Calculations on Au3TaSe4 (space group P-43m) with HSE06 with spin-orbit coupling yield a difference between the direct and fundamental band gaps (HSE06+SOC) of 0.25 eV and an Eg(HSE06) − Eg(HSE06+SOC) of 0.01 eV.

With PBEsol, we obtain for Co4Ni3Pt8 (space group I4/mmm) a bulk modulus B of 256 GPa.

With PBEsol, we obtain for Y4GaThS4 (space group I4/m) a bulk modulus B of 95 GPa.

With HSEsol, we obtain for BaAgCuSiSe4 (space group I-4) a cell volume per atom of 24.3 Å³ per atom.

Calculations on the (001) surface of Sr2SbS2 (space group P4/nmm) with r²SCAN+rVV10 (remark: perhaps lowered by a distortion) yield a γ_surf of 0.18 J m⁻².

With r²SCAN+rVV10, we obtain for TlGa2(BO3)3 (space group P-3c1) a formation enthalpy of -2.18 eV/atom.

With r²SCAN, we obtain for GaVSi22O48 (space group C2) a magnetic moment per atom of 0.00 μ_B/atom.

With r²SCAN+rVV10, we obtain for the (111) surface of Pt2CuAl (space group I4/mmm) a workfunction of 4.76 eV.

With r²SCAN+rVV10, we obtain for NaCu5S3 (space group P6_322) a cell volume per atom of 15.7 Å³ per atom.

With r²SCAN+rVV10, we obtain for PdAlTe2 (space group P-3m1) a formation enthalpy of -0.39 eV/atom.

With r²SCAN+U, we obtain for Rb2NaFeF6 (space group Fm-3m) a formation enthalpy of -2.98 eV/atom.

Calculations on Fe5Al3 (space group Pmmm) with r²SCAN yield a largest atomic magnetic moment of 2.75 Bohr magnetons, a volume magnetization μ0M of 1.39 T, a magnitude of the spin polarisation of the Fermi-level density of states of 23 % and an energy change from FM to the most stable non-FM ordering of 57.4 meV per magnetic atom.

With r²SCAN+rVV10, we obtain for PaRu2In (space group Fm-3m) a computed energy gap of 0.00 eV.

With r²SCAN, we obtain for NbPtSn (space group F-43m) a largest atomic magnetic moment of 0.72 Bohr magnetons, a volume magnetization μ0M of 0.19 T, a magnitude of the spin polarisation of the Fermi-level density of states of 93 % and an energy change from FM to the most stable non-FM ordering of 49 meV per magnetic atom.

With r²SCAN, we obtain for Ta4C5 (space group I4/m) a rigidity modulus of 172 GPa and a tensile modulus of 424 GPa.

Calculations on MgGa2SnN4 (space group Pc) with HSE06 yield a cell volume per atom of 12.5 Å³ per atom.

Calculations on the (10-12) surface of TaWSi4 (space group P6_422) with r²SCAN yield a γ_surf of 2.01 J m⁻².

With r²SCAN, we obtain for Hf3Zr2Si4 (space group P4_12_12) a bulk modulus B of 149 GPa.

Calculations on HgBe7Te8 (space group P-42m) with r²SCAN, for one domain at 0 K yield an abs(d33) of 0.0 pC/N.

Calculations on RbNaTaNCl4 (space group Ama2) with r²SCAN+rVV10 yield a cell volume per atom of 24.5 Å³ per atom.

Calculations on AgHg2AlO4 (space group P-42_1c) with HSE06 yield a computed energy gap of 2.95 eV.

With r²SCAN, we obtain for the (110) surface of HfSi2O6 (space group C2/c) a γ_surf of 1.02 J m⁻².

With r²SCAN, we obtain for TlGa5(OH)6F12 (space group P-1) a bulk modulus B of 52 GPa.

Calculations on Sr3Ca3CuNi4O15 (space group P1) with harmonic phonons (r²SCAN, with PBEsol+U's Born charges) yield a lowest zone-center optical phonon frequency from r2SCAN (imaginary modes shown as negative) of 91 cm-1, a r2SCAN wavenumber of the highest optical mode at Γ excluding the non-analytical term of 678 cm-1, a r2SCAN frequency of the softest cell-doubling mode (imaginary shown as negative) of 67 cm-1, a r2SCAN imaginary soft-mode frequency (most negative value, 0 if none) of 0 cm-1, a maximum phonon wavenumber at the r2SCAN level of 691 cm-1 and an average phonon frequency (r2SCAN) of 347 cm-1.

Calculations on LuNi (space group Cmcm) (elements: metals) with r²SCAN (remark: another defect is cheaper) yield a ΔE for the lowest-energy site swap of two unlike atoms of 4.36 eV.

With HSE06, we obtain for Sr4Ca2CuNi4O15 (space group C2) a computed min. direct gap of 0.29 eV.

With r²SCAN, we obtain for MgMnN2 (space group I-42d) a cell volume per atom of 11.5 Å³ per atom.

With r²SCANh, we obtain for Hf11WN16 (space group P2) (spin-unpolarized) a cell volume per atom of 10.8 Å³ per atom.

Calculations on MgAl2SiO6 (space group R3) with r²SCAN+rVV10 yield a formation enthalpy of -3.17 eV/atom.

Calculations on WOsC (space group P6_3mc) with r²SCAN yield a formation enthalpy of 0.10 eV/atom.

With r²SCAN+U+rVV10, we obtain for Mn2O2(SeO3) (space group P-1) an energy per unit area required to peel a layer from the bulk of 26.8 meV/Å² and a non-dispersion part of the exfoliation energy of 11.5 meV/Å².

With r²SCAN+rVV10, we obtain for 2H-niobium(IV) telluride (remark: the magnetic order is undecided) a largest atomic magnetic moment of 0.59 Bohr magnetons, a volume magnetization μ0M of 0.00 T, a magnitude of the spin polarisation of the Fermi-level density of states of 0.00 % and an energy change from FM to the most stable non-FM ordering of -0.8 meV per magnetic atom.